* Sr₃Mg₃In₂Ga in P6̄2m: LDA formation energy per atom -0.41 eV/atom